Crystal & Space group & System & Theory & Remark & Result \\
\hline
copper cobalt gallium sulfide CuCo$_{4}$GaS$_{8}$ & F-43m & - & r2SCAN meta-GGA & - & calculated energy gap 0.90 eV \\
Cs$_{2}$I$_{6}$O$_{18}$Zr & R-3 & I 3d core level, reference: PbI2, in space group 164 & r2SCAN meta-GGA & - & binding energy relative to the valence band maximum 621.89 eV; core-level shift 4.19 eV; initial-state shift 3.38 eV; final-state screening contribution to the chemical shift 0.81 eV \\
strontium silver silicide SrAg$_{2}$Si$_{2}$ & I4/mmm & - & r²SCAN + SOC & The undoped crystal's own electrons and holes change the coefficient by 10 μV/K or more up to 10²⁰ per cm³ at 300 K, up to 10²¹ at 600 K and up to 10²¹ at 900 K, and the second set's often at heavier doping and lower temperature too. Those values hang on the overlap, and on giving electrons and holes the same relaxation time. r2SCAN can close a real gap & ratio of a-axis electrical conductivity to relaxation time at room temperature without doping 510 ×10¹⁸ per Ω m s; ratio of a-axis electrical conductivity to relaxation time at 600 K without doping 510 ×10¹⁸ per Ω m s; ratio of a-axis electrical conductivity to relaxation time at 900 K without doping 500 ×10¹⁸ per Ω m s; intrinsic σ/τ along c at room temperature 730 ×10¹⁸ per Ω m s; intrinsic σ/τ along c at 600 K 730 ×10¹⁸ per Ω m s; intrinsic σ/τ along c at 900 K 730 ×10¹⁸ per Ω m s \\
rubidium platinum sulfide RbPt$_{2}$S$_{3}$ & R-3m & at 600 K & r2SCAN meta-GGA & - & median phonon group velocity (heat-carrying modes, κ$_{max}$ direction) 1.3 km/s; median relaxation time of heat-carrying phonons along the highest-κ direction 4.2 ps \\